Calculated properties

rock-salt Al0.67Sc0.33N doped with 2.08 at.% Gd (cation basis), no applied stress, one SQS realization with cell contents Al31Sc16GdN48 by r²SCAN+rVV10 => effective coordination number of Al 5.8, average bond length l_av of Al 2.072 Å, effective coordination number of Sc 5.9, average bond length l_av of Sc 2.168 Å, effective coordination number of Gd 5.9, average bond length l_av of Gd 2.257 Å
first transition state in the aqueous cleavage of the Si-O bond of Si(OH)3-OSiF3 (a cluster model of SiO2) by acid hydrolysis with H3O⁺, 3 further explicit waters, etchant at 1 mol/L, associative path; at this point: Si-O forms by ωB97M-V/SMD//B3LYP-D4 => Si-O Wiberg bond order (bond to the leaving group) 0.61, IAO partial charge of the central Si 1.93 e, intrinsic atomic orbital (IAO) charge of the departing oxygen -1.02 e, WBI of the forming Si–O bond 0.19
amorphous HfO2 surface bearing 6.7 OH groups per nm², reaction [C5H7O2]* + Hf(NEtMe)4 → NEtMe* + [C5H7O2]Hf(NEtMe)3* (Hf(NEtMe)4 = tetrakis(ethylmethylamido)hafnium) at a full inhibitor layer of acetylacetone (enol) (bound by Hacac + OH* → C5H7O2* + H2O; 3.3 per nm²), less one molecule per cell,, simulation cell cross-section 1.19 nm² by r²SCAN+rVV10 (remark: not checked against measurements; crowded by its periodic images; from a constrained structure, not a true saddle; one patch of a glass that a learned potential made) => activation barrier relative to the adsorbed state 2.23 eV
indium arsenide InAs, H atom occupying an As lattice site, 1E20 defects/cm3 of charge +2, H shifted off its lattice site (interstitial-like, adjacent vacancy), phonon scattering by carriers not included by r²SCAN + T-matrix and Boltzmann transport (remark: this method missed its lab check on dopants that give free carriers; the defect's scattering is probably a little low; the host's gap nearly or wholly closes in this functional) => mean phonon scattering rate at 0.5 THz due solely to defect-induced IFC changes 0.82 ns⁻¹, mean phonon scattering rate at 1 THz due solely to defect-induced IFC changes 51 ns⁻¹, mean phonon scattering rate at 1.5 THz due solely to defect-induced IFC changes 79 ns⁻¹, mean phonon scattering rate at 2 THz due solely to defect-induced IFC changes 86 ns⁻¹
diamond cubic Si in Fd-3m, interstitial C next to interstitial O, charge +1, spin 1/2, about Cs symmetry, nucleus: C with 3 Si at 1.79 to 1.82 Å, part of the defect and with the most spin by r²SCAN on HSE06 geometries (remark: sensitive to the k-mesh) => ∫(ρ↑ − ρ↓) dV over the atom's Voronoi cell 0.509 electrons
Sr-Sn compound SrSn4 in Cmcm, r²SCAN geometry, a < c < b setting by DFT-HSE06 => Sharvin conductance per unit area through the (111) plane 0.560 ×10¹⁵ S/m²
Er-doped tetragonal (P42/nmc) Hf0.5Zr0.5O2 with Er on 6.25% of cation sites and compensating vacancies on 1.56% of O sites, no applied stress, one SQS realization with cell contents Hf15Zr15Er2O63 by r²SCAN+rVV10 => V/N_cation 33.36 Å³
As2Se3 in C2/m, interstitial Cr, in the growth that favours it most, with chemical potentials relative to the elements of -1.87 eV for Cr by r²SCAN+rVV10 with HSE06 band edges (remark: a lower state may be missing; not checked against measurements) => defect formation enthalpy with the Fermi energy at midgap 1.85 eV
the reaction Mo((CH3)3CN)2Cl2(g) + 2 HCHO(g) → Mo(s) + 3/2 CH3C(CH2)CH3(g) + 2 HCN(g) + 2 CO(g) + 3 H2(g) + 2 HCl(g) by RPBE//rev-vdW-DF2 (remark: this method missed its lab check, putting depositions too far uphill) => reaction energy without zero-point or thermal corrections 5.78 eV, free energy of reaction, ΔG_r, at 200 °C and a partial pressure of 1 bar for each gas -0.33 eV, free energy of reaction, ΔG_r, at 300 °C and a partial pressure of 1 bar for each gas -1.39 eV, free energy of reaction, ΔG_r, at 400 °C and a partial pressure of 1 bar for each gas -2.46 eV
gallium arsenide GaAs, N atom occupying an As lattice site, charge 0, atom: As with 4 Ga at 2.45 to 2.50 Å, 3.9 Å from the defect by r²SCAN ΔSCF (remark: such values missed their lab check; one k-point can split like atoms by about 0.3 eV) => E_B(As 3d) − E_B(As 3d, perfect crystal) -0.02 eV, As 3d initial-state CLS vs. defect-free bulk 0.00 eV, final-state contribution to the As 3d core-level shift relative to the perfect crystal -0.02 eV
clean ruthenium (0001) surface, bis(2,4-dimethylpentadienyl)ruthenium adsorbed on a full inhibitor layer of acetic acid (bound by AcOH → C2H3O2* + ½ H2; 7.6 per nm²), 10 Pa gas pressure, 1.57 nm² cell by transition-state theory on rev-vdW-DF2//r²SCAN+rVV10 (remark: not checked against measurements; with estimated vibrations) => log10 of the fractional coverage of physisorbed or chemisorbed intact molecules in equilibrium with the gas at 250 °C, not counting reactions -11.7
4H-CSi in P6_3mc, complex formed by a C-on-Si antisite defect and a Si-on-C antisite defect, 4H polytype, charge 0, Cs symmetry, atom: the defect's C, with 3 C and 1 Si as neighbours by DFT-r2SCAN => largest principal self-force constant with all other atoms frozen 33.5 eV/Å², self-force constant along the middle principal axis with the rest of the lattice frozen 18.6 eV/Å², self-force constant along the softest principal axis with the rest of the lattice frozen 17.9 eV/Å²
amorphous SiO2 surface bearing 4.1 OH groups per nm², HfCl4 adsorbed on a full inhibitor layer of (dimethylamino)trimethylsilane (bound by SiMe3(NMe2) + H* → SiC3H9* + C2H7N; 2.8 per nm²), 10 Pa gas pressure, 1.45 nm² cell by transition-state theory on ωB97M-V//r²SCAN+rVV10 (remark: not checked against measurements; one patch of a glass that a learned potential made; the slab has a lower form; with estimated vibrations) => log10 of the fractional coverage of physisorbed or chemisorbed intact molecules in equilibrium with the gas at 250 °C, not counting reactions -7.5
interstitial H in amorphous In-Ga oxide (In:Ga = 2:1), charge -1, as a hydroxyl whose O is bonded to In at 2.18 Å, In at 2.18 Å, with the next O 2.29 Å from H by DFT-r2SCAN (remark: a learned potential made the glass; this method's wavenumbers just missed their lab check) => harmonic wavenumber of the O–H stretching mode 3712 cm^-1, O–H bond length 0.968 Å, Q_B(H) 0.57 e
gallium phosphide GaP, vanadium atom occupying a Ga lattice site by r²SCAN with HSE06 band edges (remark: less sure for a partly filled d or f shell; this method missed its lab check) => transition level ε(0/-) measured from the VBM 1.70 eV, transition level ε(0/-) measured down from the CBM 0.56 eV
wz-GaN:Li,Hf with 2.08% Li and 4.17% Hf as percentages of all cation sites, no applied stress, one SQS realization with cell contents Ga45Hf2LiN48 by DFT (LDA) (remark: not checked against measurements) => a-axis lattice parameter 3.171 Å, cell length c 5.148 Å
gaseous TiO(OH)2⁺, doublet, cation of: dihydroxooxotitanium by ωB97X-D3(BJ) => shortest Ti–O bond length (central atom to ligand) 1.720 Å, longest center-to-ligand Ti–O distance 1.781 Å, min ∠O-Ti-O 109 deg, maximum bond angle θ(O-Ti-O) 123 deg
otherwise bare Si(001)-2×1 with a single-atomic-layer Ge termination, reaction BH* → B* + H* (decomposition of an adsorbed fragment; the group's H moves to a surface Ge atom that is three or more bonds from its site) bridging neighbouring atoms of two dimers in one row (Ge and Ge), periodic surface cell, 2.36 nm² by r²SCAN+rVV10 (remark: the reference surface relaxed to a lower form; the surface rearranged as it relaxed) => R(H-Ge) in the transition-state geometry, new bond 1.67 Å, R(B-H) in the transition-state geometry, bond broken 2.34 Å, lower bound on the imaginary vibrational wavenumber of the transition state 620 cm^-1
bare NiAl(110) surface, O atom (bonded to N, and to Al of the surface) of intact adsorbed Co(CO)3(NO), adsorption density 1.08 nm⁻² by RPBE ΔSCF on r²SCAN+rVV10 geometries (remark: not checked against measurements) => ΔBE(O 1s) vs. O bonded to N in Co(CO)3(NO)(g) (adsorbate-free surface work function Φ added) -5.13 eV
Ni(111) with adsorbed AlCl by detailed balance with unit sticking on RPBE//rev-vdW-DF2 (remark: the same calculation in rev-vdW-DF2 missed its lab check on binding energies) => base-10 logarithm of the desorption rate constant in s⁻¹ at 200 °C -10.1, base-10 logarithm of the desorption rate constant in s⁻¹ at 300 °C -5.7, base-10 logarithm of the desorption rate constant in s⁻¹ at 400 °C -2.6
AlN(0001), with NH2 on three in four of the top Al atoms and NH3 on the rest, reaction N-H* + Hf(MeCp)2Me2 → N-Hf(MeCp)2Me* + CH4 (with that N pulled off the surface in the product's settled form, so that the unit has no bond to the surface; Hf(MeCp)2Me2 = dimethylbis(methylcyclopentadienyl)hafnium), 1.00 nm² cell by r²SCAN+rVV10 (remark: not checked against measurements; a product has no bond to the surface, and might desorb; the polar slab has an unscreened field) => reaction energy from the separated reactants to the adsorbed products -0.14 eV, reaction energy between isolated reactants and isolated products 0.10 eV, overall reaction energy, separated reactants to separated products (annealed surface) -0.02 eV, desorption energy of the gaseous by-product 0.24 eV
nickel silicide Ni3Si in Pm-3m, F in an interstitial position, most stable position, F coordination: 1 Si + 3 Ni, F source: F2(g) by PBEsol on rescaled r²SCAN geometries (remark: not checked against measurements) => solution energy without ZPE correction 1.96 eV, E_sol incl. r2SCAN ZPE 2.01 eV
Cu adatom on a free-standing 1T-PtSe2 monolayer containing a single top-layer Se vacancy by rev-vdW-DF2 on r²SCAN+rVV10 geometries (remark: not checked against measurements; the highest hop lies on one face, not in the crossing) => energy barrier for penetration through the sheet from above, measured from the landing site 1.49 eV, bottom-to-top penetration barrier (E_b) from the as-landed adsorbed state 0.73 eV
a Si dangling bond (backed by three Si) near the interface of SiO2 on Si0.75Ge0.25(001) strained to Si, 0.8 Å into the Si0.75Ge0.25 from interface 2, total charge 0, reaction: Si• + H2 → Si-H + H by r²SCAN+rVV10 (remark: one path at one site in one model; the released atom ends up bonded, not free; an end point may not be fully relaxed; the same calculation in HSE06 missed its lab check) => E_a (forward) 1.07 eV